{"formula": "Ti2PbCaO5S", "sg": "Amm2, #38", "xc": "r²SCAN", "formation enthalpy [eV/atom]": -2.7}